{"compound": "reaction Al(C2H5)2(dmap)* → Al(C2H5)(dmap)* + C2H5* on Al/Ni-terminated NiAl(110)", "system": "dmap: 1-dimethylamino-2-propoxide", "method": "optB88-vdW//rev-vdW-DF2", "remark": "the same calculation in rev-vdW-DF2 missed its lab check", "activation barrier from the adsorbed reactant [eV]": 0.34, "energy of the transition state relative to the gas-phase reactant [eV]": -1.51}
{"compound": "Si(111), with one H on each top Si atom", "system": "etch step (*Si)SiCl3 + HCl(g) → *SiH + SiCl4(g) (HCl breaking the last Si-Si back bond; once the site has reacted with 2 HCl), 1.15 nm² cell", "method": "RPBE//r2SCAN+rVV10", "remark": "not checked against measurements; a better way to the gas may need less; other bonds change too; the product probably lies well above its usual form", "desorption energy of the gaseous product [eV]": -0.20}
{"compound": "PH3 adsorbed on amorphous SiO2 with 4.1 F per nm²", "system": "coverage 0.69 per nm², intact", "method": "r2SCAN+rVV10", "remark": "one small patch, and a learned potential made the glass; the surface is metastable, as it has a lower form", "net Bader charge on the adsorbate [e]": 0.03, "vacuum level shift on adsorption [eV]": -0.06}
{"compound": "monoclinic hafnia", "system": "Ti at an interstitial site, net spin moment: 1 μB for charge +3, 0 μB for charge +2", "method": "HSE06 hybrid DFT", "remark": "the spin is unsure", "mass-weighted displacement ΔQ between the charge states (+3/+2) [amu^½ Å]": 2.94, "largest displacement of an atom between the charge states (+3/+2) [Å]": 0.20}
{"compound": "non-crystalline Si₃N₄ with 4.3 surface NH₂ and 4.3 surface NH per square nanometer", "system": "tetrakis(tert-butoxo)hafnium adsorbed on a full inhibitor layer of acetylacetone (enol) (bound by Hacac + NH2* → C5H7O2* + NH3; 3.4 per nm²), less one molecule per cell,, 1.16 nm² surface unit cell", "method": "HSE06-D3(BJ)//r2SCAN+rVV10", "remark": "not checked against measurements; crowded by its periodic images; one patch of a glass that a learned potential made; the slab has a lower form", "molecular adsorption energy (negative if bound) [eV]": -1.32}
{"compound": "free-standing (001) slab of polar orthorhombic (Pca21) Hf₀.₅Zr₀.₅O₂ with 6 cation layers", "system": "polar c axis, layer-by-layer Hf/Zr ordering, OH⁻ and H⁺ adsorbed on the positive and negative faces respectively, each at 1 per 26 Å²", "method": "r2SCAN+rVV10", "remark": "not checked against measurements; sensitive to the arrangement of H; the k-mesh can miss a band edge", "ionisation energy (polarization's positive face) [eV]": 6.47, "ionisation energy (polarization's negative face) [eV]": 6.33, "electron affinity (polarization's positive face) [eV]": 2.68, "electron affinity (polarization's negative face) [eV]": 2.54, "calculated band gap (counting any surface states) [eV]": 3.79}
{"compound": "gas-phase dissociative ionization e⁻ + InMe2(iPr) → InMe(iPr) + CH3⁺ + 2 e⁻", "method": "CCSD(T)//ωB97X-D3(BJ)", "remark": "not checked against measurements", "thermochemical threshold energy at 0 K [eV]": 12.48}
{"compound": "tantalum nitride Ta₄N₃", "space_group": "I4/mmm, tetragonal", "system": "vacancy-assisted Cu migration, ordered compound, not a random alloy, X_Ta–V_Ta pair (X = migrating atom)", "method": "PBEsol on r2SCAN geometries", "remark": "not checked against measurements; activation energies built on it missed their lab check", "migration barrier (within the (001) plane) [eV]": 4.14, "upper bound on the migration barrier (in all three dimensions) [eV]": 4.72, "top of the highest hop in which the guest moves (above the lowest guest-vacancy pair) [eV]": 1.10}
{"compound": "B-tantala", "system": "Re replacing Ta, each chemical potential set to the energy per atom of the pure element", "method": "r2SCAN with HSE06 band edges", "remark": "not checked against measurements", "formation energy with Fermi level in mid gap [eV]": 5.03, "most stable charge with Fermi level in mid gap [e]": 2}
{"compound": "clean Mo(110)", "system": "reaction [C5H7O2]* + Ru(tmm)(CO)3 → [C5H7O2]Ru(tmm)(CO)2* + CO (Ru(tmm)(CO)3 = tricarbonyl(trimethylenemethane)ruthenium) at a full inhibitor layer of acetylacetone (enol) (bound by Hacac → C5H7O2* + ½ H2; 3.3 per nm²), 1.54 nm² surface unit cell", "method": "rev-vdW-DF2//r2SCAN+rVV10", "remark": "not checked against measurements; a higher saddle may lie on the way; an unconfirmed saddle", "transition-state energy (relative to the separated reactants) [eV]": 2.58, "activation barrier (from the adsorbed state) [eV]": 3.02}
{"compound": "amorphous multicomponent oxide with In, Ga and Zn cations in a mole ratio of 2:3:1", "system": "H atom (of a hydroxyl; nearest O at 0.974 and 2.52 Å; its O has Ga at 2.00 Å (which has 4 O), In at 2.28 Å (5 O), Zn at 2.37 Å (5 O)) at interstitial H (charge +1; as a hydroxyl; nearest metals Ga at 2.4 Å, Zn at 2.8 Å, In at 2.8 Å, In at 3.4 Å and In at 3.5 Å)", "method": "HSE06 on r2SCAN geometries", "remark": "such values missed their lab check, which had only other elements; a learned potential made the glass", "quadrupole coupling C_Q of ²H [MHz]": 0.280, "field-gradient asymmetry η": 0.08}
{"compound": "pair of neutral Be and Ga atoms in vacuum", "system": "unrestricted formalism, lowest electronic state obtained", "method": "scalar-relativistic r2SCAN", "expectation value of S² (0.8 Å apart)": 3.75, "expectation value of S² (0.9 Å apart)": 3.75, "expectation value of S² (1 Å apart)": 3.75, "expectation value of S² (1.1 Å apart)": 3.75, "expectation value of S² (1.2 Å apart)": 3.75, "expectation value of S² (1.3 Å apart)": 3.75}